Computed values

LDA gives Ge-doped wurtzite Al$_{0.67}$Sc$_{0.33}$N with Ge on 18.8% of cation sites and charge-compensating vacancies on 6.25% of cation sites (stress-free, one quasi-random Al20Sc16Ge9N48 cell, lowest unconstrained path found for polarization reversal in 48 formula units) (remark: not checked against measurements) a switching barrier of 49.9 meV per formula unit. harmonic transition-state theory on optB88-vdW//rev-vdW-DF2 gives I elimination from adsorbed cyclo[CH(SiI)CHCHCHCH] to adsorbed cyclo[CH(Si)CHCHCHCH] plus adsorbed I on the Si-terminated Mo$_3$Si(110) surface (remark: the same calculation in rev-vdW-DF2 missed its lab check on barriers) a log10 of the forward rate constant in s⁻¹ (200 °C) of 12.2, a log10 of the forward rate constant in s⁻¹ (300 °C) of 12.7, a log10 of the forward rate constant in s⁻¹ (400 °C) of 13.0 and a log10 of the backward rate constant in s⁻¹ (300 °C, per site at unit coverages) of 11.0. rev-vdW-DF2//r²SCAN+rVV10 gives NH-adsorbed hydroxylated m-ZrO$_2$ ($\bar{1}$11) surface, 4.5 bridging OH groups/nm² (coverage 0.75 per nm², intact) (remark: not checked against measurements) an adsorption energy (negative if bound) of -2.30 eV. RPBE gives the (22-45)[1-100] symmetric tilt grain boundary in hcp Zr (remark: not checked against measurements; the work of separation may be too high; may not be converged; may depend on the cell's size; the boundary is a wide layer) a work of separation of 2.69 J/m². r²SCAN+rVV10//rev-vdW-DF2 gives SiH$_2$N(CH$_3$)$_2$ adsorbed on the Si-terminated (112) surface of tetragonal MoSi$_2$ (remark: the same calculation in rev-vdW-DF2 missed its lab check) a formation energy (against CH4(g), NH3(g), SiH4(g) and H2(g)) of -0.03 eV. r2SCAN gives a vacancy of Hf in HfO2 [Pca21] (net spin 0 μB at charge -2 and 1 μB at charge -3, in a metastable form at charge -2) (remark: a lower electronic state was found; one charge is never the lowest (negative U); such values missed their lab check) a relaxation energy (charge -2, from the geometry of charge -3) of 1.07 eV, a Huang Rhys factor (charge -2, from the geometry of charge -3) of 22, an effective phonon energy (charge -2, along the -2/-3 configuration coordinate) of 43 meV and an effective phonon energy (charge -3, along the -2/-3 configuration coordinate) of 27 meV. harmonic transition-state theory on r²SCAN+rVV10//rev-vdW-DF2 predicts that the reaction WF5* → WF4* + F* on W(110) (remark: the same calculation in rev-vdW-DF2 missed its lab check on barriers; the saddle is mainly another motion than the bond's breaking) has a log10 of the forward rate constant in s⁻¹ (200 °C) of 9.3, a log10 of the forward rate constant in s⁻¹ (300 °C) of 9.9, a log10 of the forward rate constant in s⁻¹ (400 °C) of 10.2 and a log10 of the backward rate constant in s⁻¹ (300 °C, per site at unit coverages) of 4.5. LDA gives polar o-HfO$_2$ with 3.12% of the cations replaced by Ca and 1.56% of the O sites left vacant as compensation ((111) film at +3% biaxial strain, one quasi-random Hf31CaO63 cell, single domain, axis 1 the long one and 3 along the polarization as counted from fluorite) (remark: not checked against measurements; functionals disagree widely) a piezoelectric constant e33 of -1.10 C/m². r²SCAN+rVV10 gives a top Ca atom (originally bonded to 5 O) carrying 1 hfac (the surface has 1 H on its O atoms) on clean CaO(100) surface (1.37 nm² cell) a Bader charge of the Ca atom of 1.56 e, a total Bader charge of the ligands of -1.00 e, an outward displacement of the Ca atom of 0.09 Å, a length of the Ca atom's shortest bond to the surface of 2.30 Å and a number of the Ca atom's remaining bonds to the surface of 5. PBEsol predicts that a Ru monomer on a pseudomorphic Mo monolayer supported on Ru(0001) (remark: the same calculation in r2SCAN+rVV10 missed its lab check on metal adatoms; the added element's arrangement is assumed) has an adsorption energy from the free atom (negative if bound) of -7.248 eV. LDA predicts that an α-In$_2$Se$_3$-type Ga$_2$Se$_3$ monolayer (at -1% biaxial strain, in a form with sixfold metals and the middle anion moved along a lattice vector, on the polar form's lattice) (remark: not checked against measurements; the gap closes away from the polar form, so it's sensitive to the k-mesh) has an energy relative to the polar form of 99.81 meV per 5-atom cell. r2SCAN predicts that polar orthorhombic (Pca21) HfO2 with Bi on 6.25% of the cation sites and compensating vacancies on 1.56% of the O sites (stress-free, one quasi-random Hf30Bi2O63 cell) (remark: not checked against measurements) has a calculated band gap (counting any defect levels) of 3.0 eV. LAK on r²SCAN geometries gives an O atom (bonded to 2 In and 2 Ga; 2.92 Å from the defect) at an O vacancy holding one H (charge -1; as H on metal; the missing O was bonded to 2 In and 2 Ga; nearest metals Ga at 1.8 Å, Ga at 2.2 Å, In at 2.3 Å, In at 2.3 Å and Ga at 3.4 Å) in amorphous indium gallium zinc oxide with an atomic ratio of In:Ga:Zn = 4:1:1 (remark: such values missed their lab check; a learned potential made the glass; the structure isn't a minimum in HSE06; it may ionize in a larger cell; metals trap two of the electrons, and in HSE06 such forms are almost never as stable as charge +1) a quadrupole coupling C_Q of ¹⁷O of 4.04 MHz. LAK on r²SCAN geometries gives a Zn atom (bonded to 5 O; 3.13 Å from the defect) at an O vacancy (charge +2; the missing O was bonded to 3 Ga; nearest metals Ga at 2.0 Å, Ga at 2.2 Å, Ga at 2.4 Å, Zn at 3.1 Å and Ga at 3.1 Å) in amorphous ternary oxide containing gallium and zinc in a mole ratio of 2 to 1 (remark: such values missed their lab check; a learned potential made the glass) a quadrupole coupling C_Q of ⁶⁷Zn of 14.8 MHz. HISS + one-dimensional multiphonon theory with HSE06 coupling predicts that an Au interstitial (Au$_\text{i}$) in α-quartz silicon(IV) oxide [P3$_2$21] (net spin 0 μB at charge +1 and 1 μB at charge 0) (remark: one charge is never the lowest (negative U); from an extrapolated curve; near or past the s-wave limit, so it only shows fast capture; such values missed their lab check badly, and real capture can be far faster) has a direct multiphonon capture cross-section at 300 K (electron capture at charge +1) of 2.2e-13 cm². transition-state theory on HSE06-D3(BJ)//r²SCAN+rVV10 gives the reaction Ru(tmm)(CO)3 → Ru(tmm)(CO)2* + CO (Ru(tmm)(CO)3 = tricarbonyl(trimethylenemethane)ruthenium) at a full inhibitor layer of bis(dimethylamino)dimethylsilane (bound by SiMe2(NMe2)2 + H* → SiC4H12N* + C2H7N; 2.0 per nm²), less one molecule per cell, on amorphous TiO$_2$ with 4.1 OH/nm² (1.46 nm² cell, gas at 10 Pa) (remark: not checked against measurements; one patch of a glass that a learned potential made; with estimated vibrations) a log10 of the net rate per site in s⁻¹, ignoring competing reactions (150 °C) of -11.9, a log10 of the net rate per site in s⁻¹, ignoring competing reactions (250 °C) of -9.8 and a log10 of the net rate per site in s⁻¹, ignoring competing reactions (350 °C) of -8.4.